rVV10 predicts that WSe2 (P63mc) has an energy relative to the trigonal prismatic (2H) structure of 4.56 meV/atom.